Simulation summary

PtNi2Si4 (space group R-3m) / GFN1-xTB (tight binding) / modulus of rigidity (Hill average): 28.22 GPa / E_Hill: 76.30 GPa / stiffness matrix element C11: 144.6 GPa / stiffness matrix element C12: 94.81 GPa / stiffness matrix element C13: 48.61 GPa / stiffness matrix element C33: 118.6 GPa
trigonal Mo2V2S3Te5 (space group No. 156) / rVV10 / stiffness matrix element C13: 15.41 GPa / stiffness matrix element C33: 54.51 GPa / stiffness matrix element C44: 11.95 GPa / highest spin magnetic moment among all atomic sites: 0.863 Bohr magnetons / polycrystalline Poisson's ratio ν (Hill average): 0.273
monoclinic potassium rubidium silver bromide (KRb5Ag2Br4) (space group No. 12) / hybrid DFT (HSE06) (remark: doubtful) / directional harmonic mean hole mass ⟨1/m_h*⟩⁻¹: 1.400 m0
hexagonal Zr4N2SbS (space group No. 187) / SevenNet-l3i5 (machine-learned potential) (remark: doubtful: it relaxed to a cell whose proportions differ from the given one's by over 8%) / stiffness matrix element C44: 60.14 GPa / polycrystalline Poisson's ratio ν (Hill average): 0.353 / polycrystalline longitudinal elastic wave velocity v_l: 5.854 km/s / polycrystalline transverse sound velocity: 2.792 km/s / Θ_D (elastic): 368.6 K
orthorhombic barium strontium calcium sulfide (BaSr2CaS4) (space group No. 65), under biaxial strain of -3% in the (001) plane / MS0 / directional harmonic mean hole mass ⟨1/m_h*⟩⁻¹: 0.602 m0 / total energy per atom referenced to zero strain: 18.09 meV/atom / mean in-plane stress σ_∥ (positive = tensile): -3.474 GPa
orthorhombic ReW3S4Se4 (space group No. 44) / rVV10 / cell volume per atom: 20.0 Å3/atom
rhombohedral KZnN3O6 (space group No. 146), at the lattice parameters of KCdN3O6 / DFT (PBEsol) (remark: doubtful: a control may not isolate what it is meant to, or may not be quite as described) / bulk modulus K: 15 GPa
Sc5Co4Pd (space group P4/mmm), -2% biaxial strain in the (001) plane / MACE-MPA-0 (machine-learned potential) / cell volume per atom: 15.5 Å3/atom
CoCu2 (space group P-3m1) / DFT (PBEsol) / m_L (most magnetic element): 0.065 Bohr magnetons
TlSe-type In0.5Ga0.5Se (space group No. 140), initial space group P4/ncc / WC / heat of formation: -0.54 eV/atom
tetragonal calcium cobalt nickel germanide (CaCoNiGe2) (space group No. 119) / PET-OMat-S (machine-learned potential) (remark: without LO-TO splitting) / ω_max(Γ): 262 cm^-1
K2Ta4V2O13 (space group C2/m) / DFT (r2SCAN) / net magnetic moment μ: 0.00 μ_B/atom